Relaxed structures from a DFT study of As on N's site at the perfect screw dislocation in BN (F-43m)

They can include metastable forms and reference structures, such as a clean host or a free molecule. Learned potentials proposed many of the starting structures, and made any amorphous part.

The defect in the dipole's cell (AsB288N287, charge +1, net moment 1 μB), relaxed in r2SCAN:
576
Lattice="13.5706 -12.5353 1.2763 13.1723 12.5353 -1.2763 0 0 10.2107" pbc="T T T"
N 7.884 5.977 -0.603
B 9.38 6.473 -0.475
N 9.383 8.015 -0.453
N 10.876 3.883 -0.353
N 16.777 6.038 -0.356
B 18.256 6.57 -0.431
N 15.309 3.937 -0.274
B 12.349 4.419 -0.311
B 16.774 4.481 -0.327
N 12.344 5.984 -0.335
B 13.817 6.523 -0.31
N 13.811 8.088 -0.284
B 10.859 8.56 -0.339
B 15.283 8.627 -0.278
N 10.857 10.13 -0.256
N 13.864 1.827 -0.159
B 15.315 2.373 -0.194
N 15.266 10.194 -0.199
B 12.323 10.681 -0.171
B 9.503 0.194 0.007
B 25.17 0.238 -0.005
B 2.751 0.289 0.021
B 13.899 0.258 -0.024
N 11.043 -2.398 0.25
N 8.15 -0.385 0.243
B 7.048 0.388 0.243
N 2.713 1.855 0.166
B 4.163 2.399 0.25
N 4.161 3.952 0.339
B 19.908 -3.968 0.508
N 19.896 -2.431 0.467
B 8.082 -1.856 0.48
N 7.13 1.863 0.507
B 22.007 2.392 0.532
N 22.008 3.921 0.521
B 5.637 4.468 0.458
B 7.128 6.512 0.607
As 21.499 -0.369 0.707
B 6.572 -3.891 0.767
N 6.57 -2.331 0.815
B 21.429 -2.188 0.762
N 20.423 1.995 0.831
B 8.649 2.326 0.793
N 8.64 3.887 0.765
B 18.989 4.51 0.83
N 10.123 5.96 0.848
N 19.003 6.048 0.799
N 5.083 -4.41 0.866
N 17.518 3.968 0.939
B 10.129 4.402 0.867
B 11.601 6.494 0.922
B 16.033 6.553 0.943
N 11.597 8.058 0.949
B 17.504 2.414 1.033
N 13.097 3.908 0.998
B 14.564 4.45 0.993
N 14.56 6.013 0.966
N 16.029 8.115 0.966
B 13.069 8.599 1.004
B 3.553 -1.801 1.083
N 11.656 1.798 1.077
N 16.06 1.858 1.107
B 13.111 2.341 1.078
N 13.056 10.166 1.084
B 14.516 10.71 1.121
N 25.881 -0.283 1.245
B 16.075 0.289 1.245
N 10.286 -0.319 1.34
N 14.648 -0.259 1.293
N 3.501 -0.23 1.253
N 18.891 -0.203 1.289
B 11.709 0.225 1.262
B 0.571 0.263 1.293
B 4.925 0.326 1.332
B 23.116 0.339 1.294
B 20.115 0.591 1.276
B 14.692 -1.828 1.427
N 11.891 -10.719 1.468
B 13.341 -10.18 1.471
B 13.261 -3.933 1.547
N 13.244 -2.371 1.466
N 17.661 -2.337 1.544
B 10.294 -1.876 1.524
N 4.909 1.881 1.524
N 13.311 -8.618 1.553
B 14.776 -8.083 1.559
N 14.764 -6.523 1.586
B 11.802 -6.024 1.632
B 16.234 -5.993 1.61
N 11.794 -4.469 1.603
N 16.222 -4.431 1.586
B 17.689 -3.911 1.628
B 19.11 -1.819 1.571
N 22.854 1.851 1.608
B 10.335 -8.101 1.69
N 10.321 -6.551 1.708
N 8.834 -2.416 1.701
B 6.368 2.409 1.708
N 19.209 -6.518 1.757
B 8.827 -3.944 1.774
N 6.389 3.943 1.783
N 20.697 -4.472 1.877
B 21.243 4.478 1.896
B 7.324 -5.984 1.953
N 7.327 -4.435 1.959
B 7.885 4.431 1.954
N 7.885 5.986 1.951
B 22.211 -4.005 2.069
N 22.211 -2.476 2.126
N 19.733 4.013 2.073
B 9.378 6.485 2.081
B 18.255 6.573 2.127
N 9.378 8.036 2.104
B 4.333 -3.888 2.202
B 5.787 -1.789 2.249
N 9.425 1.777 2.226
B 19.706 2.506 2.158
N 10.877 3.884 2.2
B 12.35 4.42 2.243
B 16.774 4.484 2.23
N 12.344 5.985 2.218
N 16.777 6.04 2.199
B 13.817 6.524 2.243
B 10.854 8.574 2.214
N 4.316 -2.32 2.281
B 23.687 -1.885 2.293
N 18.245 1.908 2.316
B 10.892 2.314 2.28
N 15.308 3.939 2.281
N 13.811 8.089 2.269
B 15.282 8.628 2.276
N 10.846 10.14 2.296
N 13.864 1.827 2.396
B 15.314 2.374 2.363
N 15.265 10.194 2.355
B 12.31 10.683 2.383
N 1.31 -0.256 2.531
N 23.718 -0.301 2.493
N 5.697 -0.203 2.533
B 13.899 0.258 2.534
B 18.196 0.323 2.507
N 12.465 -0.289 2.581
N 16.803 -0.231 2.582
B 9.503 0.194 2.561
B 25.139 0.24 2.574
B 2.749 0.29 2.577
N 14.088 -10.702 2.707
B 15.539 -10.161 2.743
N 15.448 -2.347 2.749
B 12.495 -1.854 2.72
B 16.892 -1.806 2.742
N 2.713 1.857 2.72
B 11.134 -10.162 2.832
N 15.522 -8.598 2.825
N 14.009 -4.446 2.836
B 15.473 -3.912 2.829
N 11.044 -2.397 2.804
N 8.15 -0.384 2.796
B 7.048 0.389 2.796
B 4.163 2.401 2.803
N 11.096 -8.616 2.907
B 12.567 -8.093 2.863
B 16.988 -8.063 2.88
N 12.551 -6.538 2.887
N 16.983 -6.505 2.909
B 14.021 -6.006 2.862
B 11.049 -3.949 2.891
N 4.163 3.956 2.893
B 9.574 -6.019 3.033
B 18.461 -5.985 2.984
N 9.573 -4.477 3.007
N 18.455 -4.421 2.962
N 19.936 -2.334 3.001
B 8.082 -1.855 3.033
B 5.64 4.475 3.01
B 19.94 -3.91 3.061
N 7.13 1.865 3.059
B 22.011 2.383 3.069
N 22.011 3.924 3.074
N 8.079 -6.519 3.163
B 7.13 6.531 3.156
B 6.572 -3.889 3.321
B 21.451 -1.866 3.328
B 20.395 0.419 3.333
N 20.496 1.933 3.333
B 8.649 2.328 3.346
N 8.64 3.89 3.317
N 5.083 -4.408 3.421
N 6.57 -2.33 3.368
B 10.128 4.405 3.419
B 18.992 4.514 3.389
N 10.122 5.967 3.398
N 19.001 6.054 3.362
N 21.541 -0.378 3.495
N 17.517 3.973 3.498
B 14.564 4.45 3.547
N 14.56 6.014 3.52
B 11.6 6.499 3.473
B 16.033 6.554 3.498
N 11.596 8.064 3.5
N 16.029 8.116 3.52
B 3.553 -1.801 3.636
N 11.656 1.798 3.63
B 13.111 2.341 3.632
B 17.51 2.418 3.584
N 13.097 3.908 3.55
B 13.067 8.601 3.555
N 13.052 10.167 3.636
N 16.061 1.862 3.665
B 14.513 10.71 3.673
N 25.862 -0.282 3.805
N 3.5 -0.23 3.806
N 19.051 -0.19 3.799
B 11.71 0.225 3.817
B 22.882 0.216 3.819
B 0.56 0.263 3.85
B 16.076 0.292 3.809
N 10.286 -0.319 3.893
N 14.649 -0.258 3.855
B 4.925 0.326 3.885
N 11.881 -10.719 4.028
B 13.337 -10.181 4.028
N 13.245 -2.37 4.021
B 14.694 -1.826 3.983
N 13.31 -8.617 4.107
B 14.778 -8.082 4.113
N 14.767 -6.52 4.139
N 16.23 -4.422 4.138
B 13.262 -3.932 4.101
N 17.681 -2.319 4.093
B 10.295 -1.876 4.077
B 19.139 -1.77 4.099
N 4.909 1.882 4.077
B 10.333 -8.099 4.245
B 11.802 -6.023 4.186
B 16.239 -5.987 4.163
N 11.795 -4.469 4.157
B 17.704 -3.893 4.178
N 22.798 1.791 4.156
N 10.322 -6.55 4.263
N 19.213 -6.507 4.309
B 8.827 -3.942 4.328
N 8.835 -2.415 4.254
B 6.368 2.41 4.26
N 6.389 3.946 4.335
N 20.701 -4.442 4.423
B 21.247 4.462 4.442
B 7.322 -5.98 4.512
N 7.327 -4.432 4.514
B 7.885 4.434 4.504
N 7.885 5.993 4.499
B 22.196 -3.952 4.607
N 19.75 3.968 4.61
B 9.375 6.494 4.625
N 9.374 8.053 4.647
N 22.201 -2.404 4.675
B 19.737 2.428 4.672
B 18.256 6.572 4.681
B 4.333 -3.887 4.756
N 4.316 -2.32 4.834
B 5.787 -1.789 4.802
N 9.425 1.777 4.778
B 10.892 2.314 4.831
N 10.877 3.883 4.75
N 15.309 3.939 4.835
B 12.35 4.42 4.794
B 16.775 4.483 4.782
N 12.344 5.985 4.769
N 16.777 6.04 4.754
B 13.817 6.524 4.795
N 13.811 8.089 4.82
B 10.852 8.579 4.763
B 15.282 8.628 4.828
B 23.666 -1.871 4.853
N 18.272 1.892 4.854
B 15.317 2.376 4.916
N 10.845 10.143 4.851
N 15.265 10.194 4.905
B 12.307 10.683 4.933
N 23.653 -0.309 5.04
B 18.289 0.339 5.017
N 13.865 1.828 4.95
N 1.305 -0.256 5.083
N 12.466 -0.288 5.136
N 5.697 -0.203 5.085
N 16.861 -0.226 5.119
B 9.503 0.194 5.113
B 25.093 0.236 5.117
B 2.747 0.289 5.129
B 13.901 0.259 5.088
N 14.083 -10.703 5.262
B 15.537 -10.161 5.296
N 15.46 -2.341 5.301
B 12.496 -1.853 5.274
B 16.913 -1.797 5.288
N 8.15 -0.384 5.349
B 7.048 0.389 5.348
N 2.712 1.856 5.272
B 11.102 -10.203 5.379
N 15.521 -8.598 5.378
B 12.558 -8.104 5.416
B 16.989 -8.062 5.433
N 12.547 -6.544 5.44
B 14.021 -6.008 5.414
N 14.012 -4.446 5.388
B 11.049 -3.95 5.444
B 15.48 -3.908 5.381
N 11.044 -2.397 5.357
B 4.163 2.4 5.355
N 4.162 3.955 5.445
N 11.08 -8.638 5.459
N 16.986 -6.502 5.461
B 18.464 -5.98 5.536
N 18.46 -4.415 5.515
B 9.572 -6.022 5.587
N 9.573 -4.478 5.561
B 19.944 -3.898 5.613
N 19.947 -2.33 5.568
B 8.082 -1.855 5.587
N 7.13 1.864 5.61
B 22.015 2.346 5.596
N 22.008 3.903 5.623
B 5.639 4.474 5.562
N 8.078 -6.526 5.717
B 7.131 6.526 5.707
B 6.572 -3.89 5.875
N 6.57 -2.33 5.922
B 21.442 -1.856 5.904
N 20.497 1.876 5.875
B 8.648 2.327 5.896
N 8.64 3.889 5.867
B 19.001 4.489 5.929
N 10.123 5.962 5.943
N 19.006 6.039 5.908
N 5.082 -4.407 5.976
N 17.524 3.962 6.045
B 10.128 4.403 5.967
B 11.601 6.496 6.022
B 16.033 6.553 6.05
N 11.598 8.06 6.048
B 20.4 0.409 6.127
B 17.522 2.408 6.127
N 13.096 3.909 6.103
B 14.563 4.45 6.099
N 14.559 6.014 6.072
N 16.028 8.115 6.072
B 13.07 8.599 6.105
B 3.553 -1.802 6.188
N 21.51 -0.374 6.187
N 11.655 1.798 6.182
N 16.072 1.858 6.212
B 13.111 2.342 6.183
N 13.057 10.166 6.184
B 14.517 10.71 6.222
N 25.847 -0.283 6.35
B 16.103 0.292 6.35
N 10.285 -0.319 6.446
N 14.664 -0.257 6.401
N 3.501 -0.23 6.356
N 19.058 -0.197 6.385
B 11.709 0.225 6.369
B 22.877 0.211 6.378
B 0.553 0.262 6.396
B 4.925 0.325 6.436
B 14.702 -1.825 6.533
N 11.863 -10.729 6.578
B 13.326 -10.187 6.578
N 13.249 -2.37 6.572
N 17.688 -2.321 6.65
B 10.294 -1.877 6.63
N 4.908 1.88 6.628
N 13.304 -8.623 6.659
B 14.774 -8.084 6.664
N 14.766 -6.522 6.691
B 11.8 -6.027 6.737
B 16.239 -5.988 6.715
N 11.795 -4.471 6.709
N 16.232 -4.423 6.691
B 13.263 -3.932 6.653
B 17.706 -3.895 6.731
B 19.143 -1.781 6.661
N 22.802 1.787 6.706
B 10.328 -8.113 6.795
N 10.319 -6.557 6.814
N 8.834 -2.417 6.807
B 6.367 2.408 6.812
N 19.213 -6.509 6.861
B 8.826 -3.945 6.88
N 6.388 3.941 6.886
N 20.704 -4.448 6.977
B 21.252 4.448 6.989
B 7.324 -5.989 7.061
N 7.326 -4.437 7.066
B 7.884 4.428 7.056
N 7.884 5.98 7.05
B 22.201 -3.967 7.158
N 22.211 -2.416 7.242
B 19.728 2.422 7.228
N 19.754 3.953 7.159
B 9.38 6.474 7.171
B 18.257 6.566 7.228
N 9.385 8.015 7.188
B 4.333 -3.888 7.308
N 9.425 1.776 7.331
N 10.876 3.883 7.303
B 12.349 4.419 7.346
B 16.776 4.479 7.331
N 12.343 5.984 7.321
N 16.777 6.037 7.303
B 13.817 6.524 7.347
B 10.86 8.562 7.312
N 4.316 -2.32 7.387
B 23.676 -1.882 7.408
B 5.787 -1.789 7.355
N 18.273 1.885 7.411
B 10.891 2.314 7.383
N 15.309 3.937 7.384
N 13.811 8.088 7.373
B 15.282 8.627 7.38
N 10.859 10.13 7.399
N 13.866 1.827 7.499
B 15.318 2.373 7.464
N 15.266 10.194 7.458
B 12.324 10.68 7.481
N 1.31 -0.257 7.628
N 23.658 -0.31 7.598
N 5.697 -0.204 7.637
B 13.904 0.258 7.636
B 18.278 0.336 7.582
N 12.467 -0.289 7.684
N 16.863 -0.229 7.676
B 9.503 0.193 7.665
B 25.109 0.236 7.664
B 2.75 0.289 7.677
N 14.079 -10.706 7.811
B 15.535 -10.163 7.847
B 12.496 -1.854 7.824
B 16.913 -1.802 7.843
N 2.712 1.855 7.823
B 11.103 -10.207 7.929
N 15.519 -8.6 7.93
N 14.011 -4.447 7.94
B 15.478 -3.911 7.932
N 11.044 -2.398 7.908
N 15.46 -2.343 7.853
N 8.15 -0.385 7.902
B 7.048 0.388 7.901
B 4.162 2.398 7.907
N 11.078 -8.642 8.012
B 12.556 -8.107 7.968
B 16.987 -8.065 7.984
N 12.545 -6.546 7.992
N 16.984 -6.506 8.014
B 14.019 -6.01 7.966
B 11.048 -3.952 7.996
N 4.16 3.95 7.996
B 9.572 -6.028 8.137
B 18.462 -5.987 8.089
N 9.572 -4.482 8.113
N 18.46 -4.421 8.069
N 19.96 -2.343 8.138
B 8.082 -1.857 8.138
B 22.035 2.337 8.139
B 5.636 4.466 8.114
B 19.946 -3.92 8.17
N 7.13 1.863 8.163
N 22.01 3.896 8.176
N 8.079 -6.535 8.267
B 7.126 6.506 8.259
B 6.572 -3.892 8.426
N 20.515 1.848 8.42
B 8.648 2.326 8.45
N 8.64 3.886 8.421
N 5.083 -4.411 8.525
N 6.57 -2.332 8.474
B 21.464 -1.93 8.475
B 10.128 4.401 8.522
B 18.996 4.493 8.477
N 10.123 5.958 8.501
N 19.005 6.039 8.456
N 17.521 3.962 8.595
N 14.559 6.013 8.624
B 11.601 6.493 8.577
B 16.033 6.552 8.601
N 11.598 8.056 8.604
N 16.028 8.115 8.624
B 3.554 -1.802 8.74
B 20.395 0.417 8.727
N 11.655 1.798 8.734
B 13.111 2.341 8.734
B 17.512 2.408 8.682
N 13.096 3.908 8.655
B 14.563 4.449 8.65
B 13.07 8.598 8.66
N 13.059 10.165 8.739
N 16.065 1.857 8.762
B 14.519 10.71 8.776
N 21.564 -0.396 8.935
N 14.654 -0.259 8.948
N 25.881 -0.284 8.888
N 3.501 -0.231 8.909
B 11.71 0.225 8.919
B 22.977 0.224 8.926
B 0.572 0.262 8.94
B 16.087 0.289 8.9
N 10.285 -0.319 8.997
N 19.075 -0.209 8.963
B 4.925 0.325 8.989
N 11.87 -10.73 9.129
B 13.33 -10.187 9.129
N 13.246 -2.371 9.123
B 14.696 -1.827 9.083
N 13.304 -8.623 9.211
B 14.773 -8.086 9.216
N 14.764 -6.524 9.243
N 16.227 -4.428 9.243
B 13.261 -3.934 9.204
N 17.681 -2.329 9.203
B 10.294 -1.877 9.181
B 19.139 -1.818 9.233
N 4.908 1.879 9.181
B 10.329 -8.114 9.347
B 11.8 -6.028 9.289
B 16.235 -5.993 9.267
N 11.794 -4.472 9.261
B 17.697 -3.908 9.283
N 22.824 1.783 9.253
N 10.319 -6.559 9.367
N 19.208 -6.522 9.413
B 8.826 -3.946 9.431
N 8.834 -2.417 9.359
B 6.367 2.407 9.365
N 6.388 3.94 9.44
N 20.697 -4.483 9.528
B 21.248 4.455 9.538
B 7.324 -5.99 9.61
N 7.327 -4.438 9.617
B 7.885 4.426 9.611
B 22.217 -4.037 9.693
N 19.744 3.97 9.703
N 22.228 -2.535 9.754
B 19.69 2.457 9.82
B 4.333 -3.889 9.859
N 4.316 -2.32 9.939
B 5.786 -1.79 9.907
N 9.425 1.776 9.884
B 10.892 2.314 9.937
B 23.715 -1.912 9.954
N 18.252 1.889 9.961
N 23.771 -0.306 10.116
N 1.313 -0.256 10.183
N 12.465 -0.289 10.236
N 5.697 -0.204 10.19
N 16.824 -0.232 10.212
B 18.237 0.321 10.152
N 14.087 -10.705 10.361
B 15.538 -10.163 10.398
N 15.451 -2.347 10.404
B 12.494 -1.854 10.376
B 16.897 -1.807 10.393
B 11.118 -10.2 10.484
N 15.519 -8.602 10.482
B 12.56 -8.104 10.521
B 16.984 -8.069 10.537
N 12.546 -6.545 10.544
B 14.019 -6.01 10.519
N 14.008 -4.449 10.493
B 11.048 -3.951 10.548
B 15.473 -3.914 10.485
N 11.082 -8.638 10.566
N 16.977 -6.515 10.566
B 18.451 -6.003 10.642
N 18.437 -4.451 10.621
B 9.572 -6.025 10.689
N 9.572 -4.48 10.665
N 8.079 -6.532 10.818
